Calculated properties

Calculations on orthorhombic CuKMnSe2 (Cccm, #66) with r2SCAN+rVV10 yield an atomic volume of 22.2 A^3/atom.